Calculated properties

GGA-PBEsol predicts that cadmium platinum silicide (Cd2Pt6Si) [C2/m] has a formation energy of -0.35 eV/atom.
WC gives BaCrPO6 [P312] (remark: doubtful: it includes the strain energy of another functional's geometry) a formation energy of -2.23 eV/atom.
HSE predicts that the Ba-Co-Cu compound BaCo3Cu2 [P6/mmm] has a formation energy of 0.08 eV/atom.
r2SCAN+D3(BJ) gives Sb6S2Se2Te5 [C2/m] a formation energy of -0.19 eV/atom.
r²SCAN predicts that BaGd2S3 [C2/m] has a formation energy of -2.31 eV/atom.
GGA-PBEsol predicts that Ti4CdC2As [P-6m2] has a formation energy of -0.79 eV/atom.
HSE predicts that zinc iridium germanide (ZnIr2Ge) [Fm-3m] (remark: doubtful: it includes the strain energy of another functional's geometry) has a formation energy of -0.33 eV/atom.
r²SCAN gives Mg2Y2Rh4SnSi3 [P-1] (P-1 chemical order, 42% hetero-pairs) a formation energy of -0.87 eV/atom.
GGA-PBEsol gives the Co-Au-In-Sn compound CoAu3In3Sn [Pmm2] (ferromagnetic order) a formation energy of -0.10 eV/atom.
r2SCAN+SOC predicts that the Pd-Cu-Sn compound Pd2CuSn4 [R-3m] (remark: doubtful: it includes the strain energy of another functional's geometry) has a formation energy of -0.27 eV/atom.
HSE predicts that Ta2WMo6 [C2/m] has a formation energy of -0.11 eV/atom.
GGA-PBEsol gives Li2CuAsS4 [I-42m] a formation energy of -0.61 eV/atom.
GGA-PBEsol predicts that HgZn4S3Se2 [I-4m2] has a formation energy of -0.63 eV/atom.
r²SCAN predicts that InSbTe4 [P-1] (remark: doubtful: it includes the strain energy of another functional's geometry) has a formation energy of -0.12 eV/atom.
HSE06+D3(BJ) predicts that Hf4ZrS9Te [P3m1] (remark: doubtful: it includes the strain energy of another functional's geometry) has a formation energy of -1.76 eV/atom.
HSE gives Ca2MnZnO2SeS [P3m1] a formation energy of -2.01 eV/atom.
MACE-MPA-0 (machine-learned potential) gives the Ti-Ta-Cu compound Ti5Ta4Cu [P4/mmm] a formation energy of 0.06 eV/atom.
DFT-LDA predicts that Li2Nb2Se3S [P3m1] (remark: doubtful: it includes the strain energy of another functional's geometry) has a formation energy of -1.28 eV/atom.
GGA-PBEsol gives CaAg2Se2 [P-3m1] a formation energy of -0.83 eV/atom.
TM gives RuSi [Fm-3m] a formation energy of -0.01 eV/atom. Measurements on RuSi (phase not stated) find a formation enthalpy of -67 kJ/mol (298 K).
PBEsol+D3(BJ) predicts that strontium indate (SrIn2O4) [I4/mmm] has a formation energy of -2.03 eV/atom.
r2SCAN+rVV10 predicts that TiRuPtAl [I-4m2] has a formation energy of -0.98 eV/atom.
SCAN+rVV10 gives the Sc-Pd-Ga compound ScPdGa [Pnma] a formation energy of -1.00 eV/atom.
GGA-PBEsol predicts that the Ca-Ni-Ga compound CaNi2Ga [P63/mmc] has a formation energy of -0.38 eV/atom.
SOGGA gives MgHgZn8Se6Te4 [C2] a formation energy of -0.50 eV/atom.
r²SCAN gives TlInP2S6 [P21] a formation energy of -0.46 eV/atom.
mBEEF predicts that niobium sulfide (Nb5S2) [I4/mmm] (remark: doubtful: it includes the strain energy of another functional's geometry) has a formation energy of -0.55 eV/atom.
HSE gives ludlamite (H8Fe3P2O12) a formation energy of -1.62 eV/atom.
SevenNet-l3i5 (machine-learned potential) gives AlGaO3 [C2/c] a formation energy of -2.44 eV/atom.
WC predicts that Cs2KVBr6 [Fm-3m] (spins ferromagnetic) has a formation energy of -1.56 eV/atom.
MACE-MPA-0 (machine-learned potential) gives zinc nickel nitride (ZnNiN) [P4/mmm] a formation energy of 0.24 eV/atom.
r²SCAN gives uranium platinum phosphide (UPt2P2) [P4/nmm] a formation energy of -0.80 eV/atom.